Computed values

When Ba2 O6 Ru1 Ti1 (P4/mmm, tetragonal) is calculated with rVV10, the atomic volume is 13.2 Å3/atom.